Q: What does harmonic transition-state theory on rev-vdW-DF2 give for the reaction CH3CH2OH* → CH2CH2OH* + H* on Mo(110) precovered with 5.3 Br per nm² (1.12 nm² cell) (remark: this method missed its lab check on clean surfaces' barriers; the layer rearranges into a higher form than its reference, and a lower one may exist)?
A: The log10 of the forward rate constant in s⁻¹ (200 °C) is 2.5, the log10 of the forward rate constant in s⁻¹ (300 °C) is 4.0, the log10 of the forward rate constant in s⁻¹ (400 °C) is 5.1 and the log10 of the backward rate constant in s⁻¹ (300 °C, per site at unit coverages) is 4.3.

Q: What does harmonic transition-state theory on r²SCAN+rVV10//rev-vdW-DF2 give for the bond scission of adsorbed CH2C(C)CH2 that gives CH2C(C)CH* and H* on ruthenium (0001) (remark: the same calculation in rev-vdW-DF2 missed its lab check on barriers)?
A: The log10 of the forward rate constant in s⁻¹ (200 °C) is 7.7, the log10 of the forward rate constant in s⁻¹ (300 °C) is 8.7, the log10 of the forward rate constant in s⁻¹ (400 °C) is 9.4 and the log10 of the backward rate constant in s⁻¹ (300 °C, per site at unit coverages) is 8.0.

Q: What does harmonic transition-state theory on optB88-vdW//rev-vdW-DF2 give for the bond scission of adsorbed CH3CH2CO that gives CH3CHCO* and H* on cobalt (0001) (remark: the same calculation in rev-vdW-DF2 missed its lab check on barriers)?
A: The log10 of the forward rate constant in s⁻¹ (200 °C) is 7.1, the log10 of the forward rate constant in s⁻¹ (300 °C) is 8.1, the log10 of the forward rate constant in s⁻¹ (400 °C) is 8.8 and the log10 of the backward rate constant in s⁻¹ (300 °C, per site at unit coverages) is 8.2.

Q: What does harmonic transition-state theory on rev-vdW-DF2 give for CH3NC(CH3)NCH(ads) → CH3NC(CH3)NC(ads) + H(ads) on NiAl(110) with mixed Al/Ni termination (remark: this method missed its lab check on barriers)?
A: The log10 of the forward rate constant in s⁻¹ (200 °C) is 4.7, the log10 of the forward rate constant in s⁻¹ (300 °C) is 6.2, the log10 of the forward rate constant in s⁻¹ (400 °C) is 7.3 and the log10 of the backward rate constant in s⁻¹ (300 °C, per site at unit coverages) is 6.8.

Task: estimate the harmonic transition-state theory on rev-vdW-DF2 result for the reaction SiI2N(C(CH3)(NCH3))(CH3)* → Me-amd* + SiI2* on Co/Si-terminated CoSi(100) (Me-amd: N,N'-dimethylacetamidinate) (remark: this method missed its lab check on barriers; further bonds break past the saddle).
Answer: log10 of the forward rate constant in s⁻¹ (200 °C) 12.0, log10 of the forward rate constant in s⁻¹ (300 °C) 12.2, log10 of the forward rate constant in s⁻¹ (400 °C) 12.3 and log10 of the backward rate constant in s⁻¹ (300 °C, per site at unit coverages) 3.4

Task: estimate the harmonic transition-state theory on optB88-vdW//rev-vdW-DF2 result for the reaction H2* → 2 H* on Ir(111) precovered with 2.9 CH2CHCH2 per nm² (1.03 nm² cell) (remark: the same calculation in rev-vdW-DF2 missed its lab check on clean surfaces' barriers; the saddle is mainly another motion than the bond's breaking).
Answer: log10 of the forward rate constant in s⁻¹ (200 °C) 11.3, log10 of the forward rate constant in s⁻¹ (300 °C) 11.5, log10 of the forward rate constant in s⁻¹ (400 °C) 11.7, log10 of the backward rate constant in s⁻¹ (300 °C, per site at unit coverages) 6.0 and log10 of the reaction probability per collision from the gas (300 °C, if the layer doesn't block it) -1.2

Q: What does harmonic transition-state theory on rev-vdW-DF2 give for the elementary step SiHCl2* + * → SiHCl* + Cl* on CoSi2(111) with Si termination (remark: this method missed its lab check on barriers)?
A: The log10 of the forward rate constant in s⁻¹ (200 °C) is 10.3, the log10 of the forward rate constant in s⁻¹ (300 °C) is 10.7, the log10 of the forward rate constant in s⁻¹ (400 °C) is 11.0 and the log10 of the backward rate constant in s⁻¹ (300 °C, per site at unit coverages) is 10.5.

Task: estimate the harmonic transition-state theory on optB88-vdW//rev-vdW-DF2 result for the reaction CH2CO* → CH2C* + O* on Rh(211) (remark: the same calculation in rev-vdW-DF2 missed its lab check on barriers).
Answer: log10 of the forward rate constant in s⁻¹ (200 °C) 7.0, log10 of the forward rate constant in s⁻¹ (300 °C) 8.1, log10 of the forward rate constant in s⁻¹ (400 °C) 8.8, log10 of the backward rate constant in s⁻¹ (300 °C, per site at unit coverages) 5.0 and log10 of the reaction probability per collision from the gas (300 °C) 0.0

Task: estimate the harmonic transition-state theory on rev-vdW-DF2 result for the reaction CH2C* + O* → CHC* + OH* on the Ni(111) surface (remark: this method missed its lab check on barriers).
Answer: log10 of the forward rate constant in s⁻¹ (200 °C, per site at unit coverages) 0.0, log10 of the forward rate constant in s⁻¹ (300 °C, per site at unit coverages) 2.4, log10 of the forward rate constant in s⁻¹ (400 °C, per site at unit coverages) 4.0 and log10 of the backward rate constant in s⁻¹ (300 °C, per site at unit coverages) 3.6

Task: estimate the harmonic transition-state theory on optB88-vdW//rev-vdW-DF2 result for the reaction Ta(NH2)(Cp)* → Ta(Cp)* + NH2* on N-terminated ε-TaN(10-11) (remark: the same calculation in rev-vdW-DF2 missed its lab check on barriers).
Answer: log10 of the forward rate constant in s⁻¹ (200 °C) 8.1, log10 of the forward rate constant in s⁻¹ (300 °C) 9.0, log10 of the forward rate constant in s⁻¹ (400 °C) 9.7 and log10 of the backward rate constant in s⁻¹ (300 °C, per site at unit coverages) 5.3

Q: What does harmonic transition-state theory on r²SCAN+rVV10//rev-vdW-DF2 give for the bond scission of adsorbed CH3N(CH2)NH2 that gives CH2N(CH2)NH2* and H* on copper (111) (remark: the same calculation in rev-vdW-DF2 missed its lab check on barriers)?
A: The log10 of the forward rate constant in s⁻¹ (200 °C) is 3.9, the log10 of the forward rate constant in s⁻¹ (300 °C) is 5.8, the log10 of the forward rate constant in s⁻¹ (400 °C) is 7.1 and the log10 of the backward rate constant in s⁻¹ (300 °C, per site at unit coverages) is 8.6.

Task: estimate the harmonic transition-state theory on r²SCAN+rVV10//rev-vdW-DF2 result for the elementary step H2O(ads) + I(ads) → HI(ads) + OH(ads) on CsCl-type RuSi(110) with Ru/Si termination (remark: the same calculation in rev-vdW-DF2 missed its lab check on barriers).
Answer: log10 of the forward rate constant in s⁻¹ (200 °C, per site at unit coverages) -0.6, log10 of the forward rate constant in s⁻¹ (300 °C, per site at unit coverages) 1.5, log10 of the forward rate constant in s⁻¹ (400 °C, per site at unit coverages) 2.9 and log10 of the backward rate constant in s⁻¹ (300 °C, per site at unit coverages) 11.1

Q: What does harmonic transition-state theory on RPBE//rev-vdW-DF2 give for WOF4* + SiH3* → WOF3* + SiH3F* on W(110)?
A: The log10 of the forward rate constant in s⁻¹ (200 °C, per site at unit coverages) is 6.9, the log10 of the forward rate constant in s⁻¹ (300 °C, per site at unit coverages) is 8.0, the log10 of the forward rate constant in s⁻¹ (400 °C, per site at unit coverages) is 8.8 and the log10 of the backward rate constant in s⁻¹ (300 °C, per site at unit coverages) is -2.7.

Q: What does harmonic transition-state theory on r²SCAN+rVV10//rev-vdW-DF2 give for CH2N* dissociation to CH2* and N* on C54-phase TiSi2(131) with mixed Si/Ti termination (indexed with a < b < c) (remark: the same calculation in rev-vdW-DF2 missed its lab check on barriers)?
A: The log10 of the forward rate constant in s⁻¹ (200 °C) is -2.5, the log10 of the forward rate constant in s⁻¹ (300 °C) is 0.2, the log10 of the forward rate constant in s⁻¹ (400 °C) is 2.2 and the log10 of the backward rate constant in s⁻¹ (300 °C, per site at unit coverages) is -6.2.

Q: What does harmonic transition-state theory on r²SCAN+rVV10//rev-vdW-DF2 give for the splitting of a C6 chain into CCCCC and a single carbon atom (all adsorbed) on the silicon-terminated (10-12) face of TaSi2 (chain-C6: a chain of bare carbon atoms) (remark: the same calculation in rev-vdW-DF2 missed its lab check on barriers; the surface itself rearranges)?
A: The log10 of the forward rate constant in s⁻¹ (200 °C) is -7.2, the log10 of the forward rate constant in s⁻¹ (300 °C) is -3.6, the log10 of the forward rate constant in s⁻¹ (400 °C) is -1.1 and the log10 of the backward rate constant in s⁻¹ (300 °C, per site at unit coverages) is 3.6.

Q: What does harmonic transition-state theory on optB88-vdW//rev-vdW-DF2 give for the reaction SiClCH3* → CH3* + SiCl* on Si-terminated MnP-type RhSi(011) (axes b < a < c) (remark: the same calculation in rev-vdW-DF2 missed its lab check on barriers)?
A: The log10 of the forward rate constant in s⁻¹ (200 °C) is 2.7, the log10 of the forward rate constant in s⁻¹ (300 °C) is 4.6, the log10 of the forward rate constant in s⁻¹ (400 °C) is 5.8 and the log10 of the backward rate constant in s⁻¹ (300 °C, per site at unit coverages) is 4.8.